Calculated properties

- perovskite SrZrO3 supercell of 8 formula units with 1 Zr vacancy and 2 O vacancies, lowest-energy config. found, stress = 0, SG P1, pseudocubic a ≤ b ≤ c: DFT-LDA (remark: the same calculation in r2SCAN+rVV10 missed its lab check; the perovskite cell is partly reconstructed) soft TO mode frequency for E ∥ a 234 cm-1, soft-mode frequency (E ∥ b) 226 cm-1, wavenumber of the soft transverse optical phonon polarised along c 212 cm-1, ratio of the soft-mode dielectric strength to the ionic permittivity along a 0.10, ratio of the soft-mode dielectric strength to the ionic permittivity along b 0.12, soft-mode dielectric strength normalised to the sum over all polar phonons (E ∥ c) 0.09
- halite-structure MgO with 4 Al and 2 vacancies on the Mg sublattice per 16 formula units, lowest-energy configuration found, zero stress, space group C2/m, pseudocubic axes with a ≤ b ≤ c: DFT-LDA (remark: the same calculation in r2SCAN+rVV10 missed its lab check) soft TO mode frequency for E ∥ a 172 cm-1, soft-mode frequency (E ∥ b) 356 cm-1, wavenumber of the soft transverse optical phonon polarised along c 262 cm-1, ratio of the soft-mode dielectric strength to the ionic permittivity along a 0.35, ratio of the soft-mode dielectric strength to the ionic permittivity along b 0.19, soft-mode dielectric strength normalised to the sum over all polar phonons (E ∥ c) 0.12
- anatase cell of 16 TiO2 units with 1 Sc and 1 Sb occupying Ti positions, most favorable arrangement found, cell and ions relaxed, space group Pm, axes referred to ideal anatase, a ≤ b: DFT (PBEsol) (remark: the same calculation in r2SCAN+rVV10 missed its lab check; the cell is polar, so this may be a frozen ferroelectric's response) soft TO mode frequency for E ∥ a 53 cm-1, soft-mode frequency (E ∥ b) 235 cm-1, wavenumber of the soft transverse optical phonon polarised along c 310 cm-1, ratio of the soft-mode dielectric strength to the ionic permittivity along a 0.26, ratio of the soft-mode dielectric strength to the ionic permittivity along b 0.51, soft-mode dielectric strength normalised to the sum over all polar phonons (E ∥ c) 0.30
- perovskite BaTiO3 with 1 La for Ba and 1 K for Ba in 8 formula units, lowest arrangement found, stress-free, space group Cm, pseudocubic axes a ≤ b ≤ c: DFT (PBEsol) (remark: the same calculation in r2SCAN+rVV10 missed its lab check; the cell is polar, so this may be a frozen ferroelectric's response) soft TO mode frequency for E ∥ a 148 cm-1, soft-mode frequency (E ∥ b) 148 cm-1, wavenumber of the soft transverse optical phonon polarised along c 75 cm-1, ratio of the soft-mode dielectric strength to the ionic permittivity along a 0.18, ratio of the soft-mode dielectric strength to the ionic permittivity along b 0.18, soft-mode dielectric strength normalised to the sum over all polar phonons (E ∥ c) 0.19
- anatase cell of 16 TiO2 units with 1 of its oxygen atoms replaced by sulfur, stress-free, space group P1, the ideal anatase cell's axes a ≤ b: r2SCAN+rVV10 (remark: this method missed its lab check; functionals give different space groups; the cell is polar, so this may be a frozen ferroelectric's response) soft TO mode frequency for E ∥ a 266 cm-1, soft-mode frequency (E ∥ b) 79 cm-1, wavenumber of the soft transverse optical phonon polarised along c 332 cm-1, ratio of the soft-mode dielectric strength to the ionic permittivity along a 0.34, ratio of the soft-mode dielectric strength to the ionic permittivity along b 0.15, soft-mode dielectric strength normalised to the sum over all polar phonons (E ∥ c) 0.23
- Ruddlesden-Popper Ba4Zr3O10, (001) film at +2% biaxial strain, space group Cmce, the ideal Ruddlesden-Popper cell's axes a ≤ b: DFT-LDA (remark: the same calculation in r2SCAN+rVV10 missed its lab check; its symmetry isn't settled; r2SCAN+rVV10 missed a lab check of how strain shifts anatase's soft mode) soft TO mode frequency for E ∥ a 51 cm-1, soft-mode frequency (E ∥ b) 51 cm-1, wavenumber of the soft transverse optical phonon polarised along c 115 cm-1, ratio of the soft-mode dielectric strength to the ionic permittivity along a 0.12, ratio of the soft-mode dielectric strength to the ionic permittivity along b 0.12, soft-mode dielectric strength normalised to the sum over all polar phonons (E ∥ c) 0.10
- O-deficient perovskite SrZrO3 with 1 O-site vacancy and 2 O-site N per 8 f.u., lowest-energy config. found, stress = 0, SG P1, pseudocubic a ≤ b ≤ c: DFT (PBEsol) (remark: the same calculation in r2SCAN+rVV10 missed its lab check; the cell is polar, so this may be a frozen ferroelectric's response) soft TO mode frequency for E ∥ a 220 cm-1, soft-mode frequency (E ∥ b) 97 cm-1, wavenumber of the soft transverse optical phonon polarised along c 38 cm-1, ratio of the soft-mode dielectric strength to the ionic permittivity along a 0.16, ratio of the soft-mode dielectric strength to the ionic permittivity along b 0.13, soft-mode dielectric strength normalised to the sum over all polar phonons (E ∥ c) 0.17
- RP-type layered perovskite Sr5Ti4O13, (001) film clamped to the lattice of LaNiO3, space group Ccce, the ideal Ruddlesden-Popper cell's axes a ≤ b: DFT (PBEsol) (remark: the same calculation in r2SCAN+rVV10 missed its lab check; r2SCAN+rVV10 missed a lab check of how strain shifts anatase's soft mode) soft TO mode frequency for E ∥ a 131 cm-1, soft-mode frequency (E ∥ b) 131 cm-1, wavenumber of the soft transverse optical phonon polarised along c 97 cm-1, ratio of the soft-mode dielectric strength to the ionic permittivity along a 0.24, ratio of the soft-mode dielectric strength to the ionic permittivity along b 0.24, soft-mode dielectric strength normalised to the sum over all polar phonons (E ∥ c) 0.18
- Ruddlesden-Popper Ba5Hf4O13, stress-free, space group I4/mmm, the ideal Ruddlesden-Popper cell's axes a ≤ b: r2SCAN+rVV10 (remark: this method missed its lab check) soft TO mode frequency for E ∥ a 114 cm-1, soft-mode frequency (E ∥ b) 114 cm-1, wavenumber of the soft transverse optical phonon polarised along c 123 cm-1, ratio of the soft-mode dielectric strength to the ionic permittivity along a 0.29, ratio of the soft-mode dielectric strength to the ionic permittivity along b 0.29, soft-mode dielectric strength normalised to the sum over all polar phonons (E ∥ c) 0.26
- perovskite SrZrO3/BaZrO3 (111) superlattice, P21 phase, stress-free 3/1 cation-layer sequence, a ≤ b ≤ c along the pseudocubic axes: r2SCAN+rVV10 (remark: this method missed its lab check; the cell is polar, so this may be a frozen ferroelectric's response) soft TO mode frequency for E ∥ a 118 cm-1, soft-mode frequency (E ∥ b) 131 cm-1, wavenumber of the soft transverse optical phonon polarised along c 131 cm-1, ratio of the soft-mode dielectric strength to the ionic permittivity along a 0.19, ratio of the soft-mode dielectric strength to the ionic permittivity along b 0.16, soft-mode dielectric strength normalised to the sum over all polar phonons (E ∥ c) 0.16
- perovskite SrTiO3 with 2 Na for Sr and 2 Nb for Ti in 8 formula units, one quasi-random cell, stress-free, space group P1, pseudocubic axes a ≤ b ≤ c: r2SCAN+rVV10 (remark: this method missed its lab check; functionals give different space groups; the cell is polar, so this may be a frozen ferroelectric's response; its force constants are noisier than usual; omits the quantum motion that keeps real SrTiO3 non-polar) soft TO mode frequency for E ∥ a 40 cm-1, soft-mode frequency (E ∥ b) 127 cm-1, wavenumber of the soft transverse optical phonon polarised along c 40 cm-1, ratio of the soft-mode dielectric strength to the ionic permittivity along a 0.11, ratio of the soft-mode dielectric strength to the ionic permittivity along b 0.14, soft-mode dielectric strength normalised to the sum over all polar phonons (E ∥ c) 0.11
- Mg/La co-doped SrZrO3 perovskite (1 Mg replacing Zr and 2 La replacing Sr per 8 f.u.), lowest-energy config. found, stress = 0, SG P1, pseudocubic a ≤ b ≤ c: DFT (PBEsol) (remark: the same calculation in r2SCAN+rVV10 missed its lab check; the cell is polar, so this may be a frozen ferroelectric's response) soft TO mode frequency for E ∥ a 117 cm-1, soft-mode frequency (E ∥ b) 151 cm-1, wavenumber of the soft transverse optical phonon polarised along c 150 cm-1, ratio of the soft-mode dielectric strength to the ionic permittivity along a 0.10, ratio of the soft-mode dielectric strength to the ionic permittivity along b 0.09, soft-mode dielectric strength normalised to the sum over all polar phonons (E ∥ c) 0.09
- Ba-deficient perovskite BaZrO3 with 1 Ba-site vacancy and 2 Ba-site Gd per 8 f.u., lowest-energy arrangement found, fully relaxed cell, space group Pmm2, pseudocubic a ≤ b ≤ c: r2SCAN+rVV10 (remark: this method missed its lab check; the cell is polar, so this may be a frozen ferroelectric's response) soft TO mode frequency for E ∥ a 231 cm-1, soft-mode frequency (E ∥ b) 235 cm-1, wavenumber of the soft transverse optical phonon polarised along c 203 cm-1, ratio of the soft-mode dielectric strength to the ionic permittivity along a 0.20, ratio of the soft-mode dielectric strength to the ionic permittivity along b 0.27, soft-mode dielectric strength normalised to the sum over all polar phonons (E ∥ c) 0.29
- perovskite BaZrO3 with 1 Bi for Ba and 1 K for Ba in 8 formula units, lowest arrangement found, stress-free, space group Pm, pseudocubic axes a ≤ b ≤ c: DFT (PBEsol) (remark: the same calculation in r2SCAN+rVV10 missed its lab check; the cell is polar, so this may be a frozen ferroelectric's response) soft TO mode frequency for E ∥ a 127 cm-1, soft-mode frequency (E ∥ b) 128 cm-1, wavenumber of the soft transverse optical phonon polarised along c 198 cm-1, ratio of the soft-mode dielectric strength to the ionic permittivity along a 0.10, ratio of the soft-mode dielectric strength to the ionic permittivity along b 0.11, soft-mode dielectric strength normalised to the sum over all polar phonons (E ∥ c) 0.11
- perovskite BaTiO3 with 1 Ga for Ti and 1 interstitial H in 8 formula units, lowest arrangement found, stress-free, space group P1, pseudocubic axes a ≤ b ≤ c: r2SCAN+rVV10 (remark: this method missed its lab check; the cell is polar, so this may be a frozen ferroelectric's response) soft TO mode frequency for E ∥ a 79 cm-1, soft-mode frequency (E ∥ b) 174 cm-1, wavenumber of the soft transverse optical phonon polarised along c 266 cm-1, ratio of the soft-mode dielectric strength to the ionic permittivity along a 0.62, ratio of the soft-mode dielectric strength to the ionic permittivity along b 0.19, soft-mode dielectric strength normalised to the sum over all polar phonons (E ∥ c) 0.16
- gadolinium-doped TiO2 anatase with interstitial hydrogen (1 Gd in place of Ti and 1 H_int in 16 formula units), minimum-energy configuration among those examined, symmetry P1, at zero applied stress, ideal anatase axes ordered a ≤ b: DFT-LDA (remark: the same calculation in r2SCAN+rVV10 missed its lab check; functionals disagree on whether it's polar; the cell is polar, so this may be a frozen ferroelectric's response) soft TO mode frequency for E ∥ a 250 cm-1, soft-mode frequency (E ∥ b) 250 cm-1, wavenumber of the soft transverse optical phonon polarised along c 329 cm-1, ratio of the soft-mode dielectric strength to the ionic permittivity along a 0.11, ratio of the soft-mode dielectric strength to the ionic permittivity along b 0.25, soft-mode dielectric strength normalised to the sum over all polar phonons (E ∥ c) 0.16
- dysprosium-doped TiO2 anatase with interstitial hydrogen (1 Dy in place of Ti and 1 H_int in 16 formula units), minimum-energy configuration among those examined, symmetry P1, at zero applied stress, ideal anatase axes ordered a ≤ b: DFT-LDA (remark: the same calculation in r2SCAN+rVV10 missed its lab check; functionals disagree on whether it's polar; the cell is polar, so this may be a frozen ferroelectric's response) soft TO mode frequency for E ∥ a 249 cm-1, soft-mode frequency (E ∥ b) 249 cm-1, wavenumber of the soft transverse optical phonon polarised along c 331 cm-1, ratio of the soft-mode dielectric strength to the ionic permittivity along a 0.22, ratio of the soft-mode dielectric strength to the ionic permittivity along b 0.20, soft-mode dielectric strength normalised to the sum over all polar phonons (E ∥ c) 0.14
- Sr/Hf co-doped BaTiO3 perovskite (4 Sr replacing Ba and 4 Hf replacing Ti per 8 f.u.), SG P1, 1 SQS cell, unstressed, pc axes a ≤ b ≤ c: DFT-LDA (remark: the same calculation in r2SCAN+rVV10 missed its lab check; the cell is polar, so this may be a frozen ferroelectric's response) soft TO mode frequency for E ∥ a 161 cm-1, soft-mode frequency (E ∥ b) 69 cm-1, wavenumber of the soft transverse optical phonon polarised along c 160 cm-1, ratio of the soft-mode dielectric strength to the ionic permittivity along a 0.18, ratio of the soft-mode dielectric strength to the ionic permittivity along b 0.30, soft-mode dielectric strength normalised to the sum over all polar phonons (E ∥ c) 0.13
- perovskite CaTiO3 supercell of 8 formula units with 2 Ti replaced by In and 1 O removed, lowest-energy config. found, stress = 0, SG P1, pseudocubic a ≤ b ≤ c: DFT (PBEsol) (remark: the same calculation in r2SCAN+rVV10 missed its lab check; the cell is polar, so this may be a frozen ferroelectric's response) soft TO mode frequency for E ∥ a 76 cm-1, soft-mode frequency (E ∥ b) 106 cm-1, wavenumber of the soft transverse optical phonon polarised along c 76 cm-1, ratio of the soft-mode dielectric strength to the ionic permittivity along a 0.13, ratio of the soft-mode dielectric strength to the ionic permittivity along b 0.22, soft-mode dielectric strength normalised to the sum over all polar phonons (E ∥ c) 0.13
- perovskite BaTiO3/BaZrO3 (111) superlattice, 2 and 2 cation planes in turn, stress-free, space group Cm, pseudocubic axes a ≤ b ≤ c: r2SCAN+rVV10 (remark: this method missed its lab check; functionals disagree on whether it's polar; the cell is polar, so this may be a frozen ferroelectric's response) soft TO mode frequency for E ∥ a 52 cm-1, soft-mode frequency (E ∥ b) 52 cm-1, wavenumber of the soft transverse optical phonon polarised along c 129 cm-1, ratio of the soft-mode dielectric strength to the ionic permittivity along a 0.78, ratio of the soft-mode dielectric strength to the ionic permittivity along b 0.78, soft-mode dielectric strength normalised to the sum over all polar phonons (E ∥ c) 0.43
- RP-type layered perovskite Ca4Zr3O10, P21/c phase under -2% (001) epitaxial strain, Ruddlesden-Popper aristotype axes chosen so that a ≤ b: DFT-LDA (remark: the same calculation in r2SCAN+rVV10 missed its lab check; the Ruddlesden-Popper cell can't hold tilts that may lower it; r2SCAN+rVV10 missed a lab check of how strain shifts anatase's soft mode) soft TO mode frequency for E ∥ a 125 cm-1, soft-mode frequency (E ∥ b) 125 cm-1, wavenumber of the soft transverse optical phonon polarised along c 67 cm-1, ratio of the soft-mode dielectric strength to the ionic permittivity along a 0.13, ratio of the soft-mode dielectric strength to the ionic permittivity along b 0.13, soft-mode dielectric strength normalised to the sum over all polar phonons (E ∥ c) 0.59
- Sr-deficient perovskite SrZrO3 with 1 Sr-site vacancy and 2 Sr-site Nd per 8 f.u., most stable configuration found, stress-free, Pm symmetry, pseudocubic setting (a ≤ b ≤ c): DFT-LDA (remark: the same calculation in r2SCAN+rVV10 missed its lab check) soft TO mode frequency for E ∥ a 93 cm-1, soft-mode frequency (E ∥ b) 196 cm-1, wavenumber of the soft transverse optical phonon polarised along c 198 cm-1, ratio of the soft-mode dielectric strength to the ionic permittivity along a 0.18, ratio of the soft-mode dielectric strength to the ionic permittivity along b 0.11, soft-mode dielectric strength normalised to the sum over all polar phonons (E ∥ c) 0.14
- Ba-doped rock-salt SrO (2 Ba replacing Sr in 16 formula units), one quasi-random cell, stress-free, space group Fmmm, pseudocubic axes a ≤ b ≤ c: r2SCAN+rVV10 (remark: this method missed its lab check) soft TO mode frequency for E ∥ a 181 cm-1, soft-mode frequency (E ∥ b) 181 cm-1, wavenumber of the soft transverse optical phonon polarised along c 179 cm-1, ratio of the soft-mode dielectric strength to the ionic permittivity along a 0.16, ratio of the soft-mode dielectric strength to the ionic permittivity along b 0.16, soft-mode dielectric strength normalised to the sum over all polar phonons (E ∥ c) 0.44
- (Dy, F) co-doped anatase TiO2 (1 Dy_Ti + 1 F_O in 16 f.u.), minimum-energy configuration among those examined, symmetry P1, at zero applied stress, ideal anatase axes ordered a ≤ b: DFT-LDA (remark: the same calculation in r2SCAN+rVV10 missed its lab check; functionals give different space groups; the cell is polar, so this may be a frozen ferroelectric's response) soft TO mode frequency for E ∥ a 252 cm-1, soft-mode frequency (E ∥ b) 31 cm-1, wavenumber of the soft transverse optical phonon polarised along c 316 cm-1, ratio of the soft-mode dielectric strength to the ionic permittivity along a 0.50, ratio of the soft-mode dielectric strength to the ionic permittivity along b 0.59, soft-mode dielectric strength normalised to the sum over all polar phonons (E ∥ c) 0.23